Within HSE06-D3//r²SCAN+rVV10, atomic N adsorbed on hydroxylated α-Al2O3(0001), with 5.1 terminal OH and 5.1 bridging OH per nm² (coverage 0.73 per nm²) (remark: not checked against measurements; at best metastable, as a reacted form is lower in r2SCAN+rVV10) is found to have an energy of adsorption, negative when adsorption is favorable of -0.07 eV and an adsorption energy using one-half the total energy of free N2 as the zero of 4.84 eV.
Within HSE06-D3//r²SCAN+rVV10, WF6 on the (0001) face of β-Si3N4 with surface densities of 6.0 nm⁻² Cl and 6.0 nm⁻² NH (0.67 intact molecules per nm²) (remark: not checked against measurements; at best metastable, as a reacted form is lower in r2SCAN+rVV10) is found to have an energy of adsorption, negative when adsorption is favorable of -0.29 eV.
Within rev-vdW-DF2, Ni(dmap)2 adsorbed on Al/Ni-terminated NiAl(110) precovered with 7.3 CH3 per nm² (1.64 nm² cell, dmap: 1-dimethylamino-2-propoxide) (remark: this method missed its lab check on clean surfaces) is found to have an Ead (negative = bound) of -0.79 eV.
Within RPBE-D3//r²SCAN+rVV10, benzotriazole adsorbed on bare monoclinic HfO2(-111) (coverage 0.76 per nm², intact) (remark: at best metastable, as a reacted form is lower in r2SCAN+rVV10) is found to have an energy of adsorption, negative when adsorption is favorable of -1.34 eV.